DFT-PBEsol run on Al on Zr's site in a stack of monoclinic ZrO2(010) between TiN(001) electrodes with 5.5 more O per nm², 3.4 Å from the electrode's outer plane at interface 1, in the monoclinic ZrO2, at a site bonded to 7 O, 9.2×10¹³ per cm² (remark: one site in one model; the defect moves or rebonds away from this site; includes a wider rearrangement of the stack; only its sign was checked against measurements) finished: electron barrier shift (positive for an increase in effective work function) = 0.04 eV
DFT-r2SCAN run on zinc-blende GaAs in F-43m, Zr on Ga's site, charge +1, atom: As with 4 Ga at 2.45 to 2.46 Å, 4.7 Å from the defect finished: ground-state partial charge on arsenic from Bader analysis = -0.66 e, Δq_Bader(As) relative to the pristine bulk = 0.01 e
transition-state theory on ωB97M-V//r²SCAN+rVV10 run on model SiOCH: methylated a-SiO2, 2.8 Si-CH3 nm⁻², 1.4 OH nm⁻², reaction Ru(tmm)(CO)3 → Ru(tmm)(CO)2* + CO (Ru(tmm)(CO)3 = tricarbonyl(trimethylenemethane)ruthenium), 1.45 nm² cell, gas at 10 Pa (remark: r2SCAN+rVV10 missed its lab check on sticking probabilities; one patch of a glass that a learned potential made; the slab may have a lower form; with estimated vibrations) finished: decadic logarithm of the rate coefficient in s⁻¹ for reaction out of the adsorbed state at 250 °C = -3.7
optB88-vdW//r²SCAN+rVV10 run on TiN (100), bare, reaction [C5H4N]* + MoCl5 → Cl* + [C5H4N]MoCl4* at a full inhibitor layer of pyridine (bound by pyridine → C5H4N* + ½ H2; 4.5 per nm²), 1.78 nm² cell (remark: not checked against measurements; a structure isn't fully relaxed; from a constrained structure, not a true saddle) finished: apparent activation energy relative to the separated reactants = 1.66 eV
PBEsol ΔSCF on r²SCAN+rVV10 geometries run on silicon (100) surface in the 2×1 reconstruction with one chlorine atom bonded to each dimer atom, C atom (in C4H8O; bonded to H, O and C, and to Si of the surface) of reacted butanal (inserted into a surface Si-Si bond), coverage 0.85 per nm² (remark: not checked against measurements; other products may be lower) finished: core-level C 1s binding-energy shift (relative to C bonded to H, O and C in gaseous butanal) = -2.78 eV
B2GP-PLYP-D3(BJ)//ωB97X-D3(BJ) run on gas-phase dissociative ionization e⁻ + Pt(CO)2(SMe2) → Pt(CO)(SMe2) + CO⁺ + 2 e⁻ (remark: not checked against measurements) finished: 0 K thermochemical limit for the reaction = 14.94 eV
PBEsol + Boltzmann transport with a constant mean free path run on Nb7B6C3 in Cmmm, orthorhombic, r2SCAN structure, axes a < c < b (remark: the same calculation in r2SCAN missed its lab check; so anisotropic that a polycrystal's value can lie far from the mean) finished: low-field ordinary Hall constant at 295 K for a field applied along the a direction (positive if hole-like) = -4.79 ×10⁻¹⁰ m³/C, 295 K ordinary Hall coeff. (low field, B along b, − for electrons, + for holes) = -5.21 ×10⁻¹⁰ m³/C, ordinary weak-field Hall coefficient at 295 K with the field along the c axis (negative for electron-like carriers) = -3.60 ×10⁻¹⁰ m³/C, orientation-averaged normal Hall coefficient at 295 K (low field, negative for n-type conduction) = -4.54 ×10⁻¹⁰ m³/C
scalar-relativistic r²SCAN run on Na + K system (two neutral atoms in free space), lowest electronic state found, positive if the K end is positive finished: dipole moment at a separation of 2.6 Å = 2.62 D, dipole moment at a separation of 2.8 Å = 2.72 D
transition-state theory on optB88-vdW//r²SCAN+rVV10 run on clean ruthenium (0001) surface, methoxo(methyl)bis(methylcyclopentadienyl)hafnium adsorbed on a full inhibitor layer of aniline (bound by aniline → C6H6N* + ½ H2; 1.9 per nm²), less one molecule per cell,, 1.57 nm² cell (remark: not checked against measurements; with estimated vibrations) finished: Arrhenius activation energy of molecular desorption at 250 °C = 1.52 eV, log10 of the rate constant for non-dissociative desorption in s⁻¹ at 150 °C = 3.3, log10 of the rate constant for non-dissociative desorption in s⁻¹ at 250 °C = 6.8, log10 of the rate constant for non-dissociative desorption in s⁻¹ at 350 °C = 9.1
DFT-r2SCAN run on amorphous InGaZnO4 (cooled at 3 K/ps), O atom (bonded to 2 In, 1 Ga and 1 Zn; 3.16 Å from the defect) at interstitial H (charge -1; as H on metal; nearest metals In at 1.9 Å, Zn at 1.9 Å, Zn at 2.5 Å, In at 3.2 Å and In at 3.3 Å) (remark: not checked against measurements; a learned potential made the glass; usually not the lowest form at this charge; includes a lasting rearrangement of the glass; without the cell's charged background, about 0.2 eV higher per unit of positive charge; with the core hole its sign may differ) finished: initial-state contribution to the O 1s binding energy shift from the average over O atoms in the defect-free film = 0.21 eV, change in the atom's initial-state O 1s binding energy on introducing the defect = -0.01 eV
r²SCAN+rVV10 run on Hf0.5Zr0.5O2 (Pbcn, SG 60) with cerium at 6.25% of cation sites, stress-free, one quasi-random Hf15Zr15Ce2O64 cell finished: average Bader charge of Ce = 2.44 e, average Bader charge of Hf = 2.74 e, average Bader charge of Zr = 2.70 e, average Bader charge of O = -1.35 e
r²SCAN with half a core hole run on a-InGaO (In:Ga = 1:1), O atom (neighbours Ga at 1.85 Å (which has 4 O), Ga at 1.91 Å (4 O), Ga at 1.91 Å (4 O)), defect-free, quenched sample 2, 1 eV broadening, energy scale calibrated to ZnO's measured peak (remark: such values missed their lab check; a learned potential made the glass) finished: photon energy at which the O K-edge absorption cross section first reaches 0.25 Mb = 533.30 eV, centroid energy of the O K-edge absorption spectrum between 528 and 548 eV = 539.16 eV, E_peak (O K-edge XAS, peak 1 of 2) = 536.0 eV, O K-edge absorption peak energy (2nd of 2 peaks) = 544.7 eV